DFT results

| crystal | symmetry | case | functional | remark | electron affinity (EA) [eV] | experiment |
|---|---|---|---|---|---|---|
| GeBi2S2Te2 | R3m | sheet, 1 layer | r²SCAN | doubtful | 3.88 | - |
| ordered In0.5Ga0.5Sb | Pmc21 | (010) facet, 7.7 Å thick layer | HSE06 | - | 3.81 | - |
| K2MgSnTe4 | I-42m | (100) surface, 8.6 Å film | PBEsol+D3(BJ) | - | 4.11 | - |
| Ga2GeTe | I-42d | (110) facet, 8.4 Å thick layer | r²SCAN | - | 3.98 | - |
| BiCsSTe | R3m | (11-20) facet, 8.7 Å thick layer | HSE06 | - | 2.10 | - |
| K2HgCl4 | C2/m | (010) surface, 4.2 Å film | WC | - | 3.43 | - |
| AgCl | R3m | (11-20) surface, 4.2 Å film | WC | - | 3.76 | AgCl (Fm-3m): electron affinity 3 eV |
| Al2SbBi | I-42d | (110) facet, 17.7 Å thick layer | vdW-DF2 | - | 3.82 | - |
| PdF3 | P321 | (10-10) facet, 6.3 Å thick layer | PBEsol | - | 7.91 | - |
| CdAg2SiS4 | I-42m | (100) facet, 13.8 Å thick layer | HSE06 | - | 4.94 | - |
| CaBaSi | Pnma | (010) facet, 7.5 Å thick layer | r2SCAN+D3(BJ)-ATM | - | 2.55 | - |
| Zr3Se4Te2 | C2/m | isolated sheet, 2-layer | r²SCAN | - | 5.09 | - |
| Cd2MgS3 | Cmc21 | (010) facet, 7.1 Å thick layer | optPBE-vdW | - | 4.19 | - |
| ScNb2O6 | P21/c | (001) surface, 11.3 Å film | HSE06 | - | 3.79 | - |
| BiF3 | Cmcm | (100) facet, 9.5 Å thick layer | HSE06 | - | 1.96 | - |
| stishovite (SiO2) | P42/mnm | (100) facet, 4.2 Å thick layer | LDA | - | 4.48 | SiO2 (amorphous): electron affinity 0.9 eV (298 K) |